Calculated properties

| Formula | Space group | Case | Method | Calculated band gap [eV] | experiment |
|---|---|---|---|---|---|
| orthorhombic BaSi2 | Pnma | - | CAM-B3LYP | 4.2 | band gap = 1.3 eV (orthorhombic BaSi2 type, 300 K, indirect) |
| SnIn4Se7 | P-3m1 | - | HSE06 | 0.0 | - |
| Mo2SnC | P-6m2 | keeping the Mo2GaC lattice | mBEEF | 0.0 | - |
| TaNbRh4Al6 | I4/mmm | - | HSE06 | 0.0 | - |
| H4SnNCl3 | R3 | - | DD-r2SCANH | 4.7 | - |
| Cu2ZnSnSe3Te | Cm | (001) plane strained biaxially by -1.2% | r2SCAN+SOC | 0.0 | - |
| Mg2Pb2SnS5 | R3m | [0001] axis strained by +2.4%, remaining dimensions unchanged | vdW-DF-C09 | 0.3 | - |
| InSe | C2/m | - | DD-r2SCANH+SOC | 1.7 | InSe (phase not stated): band gap = 1.26 eV |
| Ba2CuNiO4 | C2/m | (001) plane strained biaxially by -3% | PBEsol | 0.3 | - |
| Ba2CdAs2 | Cmc21 | - | r2SCAN | 0.8 | - |
| Cu2In2SSe3 | C2 | - | r2SCAN | 0.1 | CuInS0.5Se1.5 (alloy, I-42d): band gap = 1.0 eV (film, spray pyrolysis) |
| Ca3Ga2O6 | I4/mmm | - | GW (G0W0@PBEsol) | 3.3 | - |
| Al2B3N4As | Imm2 | - | TPSS | 0.4 | - |
| NaGeP | R3m | - | HSE06 | 1.2 | - |
| KAsF6 | R-3 | [0001] axis strained uniaxially by -3% | HSE06 | 8.2 | - |
| YSc6InN8 | Cmmm | - | evGW0@r2SCAN | 1.5 | - |
| PtSe | R3m | (0001) plane strained biaxially by +3% | LDA | 0.0 | - |
| CsCaLaCl6 | P312 | - | HSE06 | 6.9 | - |
| Cs2Sn2Br3Cl2I | Amm2 | - | SCAN | 1.1 | - |
| Cu2Ag | Fd-3m | - | WC | 0.0 | - |
| TiCuAl | Immm | on the lattice of TiAuAl | HSE06 | 0.0 | - |
| PdS2Cl6 | P-1 | - | rVV10 | 1.3 | - |
| InS | Pnnm | (001) plane strained biaxially by -0.8% | r2SCAN | 1.8 | unstrained InS (orthorhombic, Pnnm): band gap = 1.9 eV |
| double perovskite Sr2AlTaO6 | Fm-3m | - | QSGW | 6.6 | - |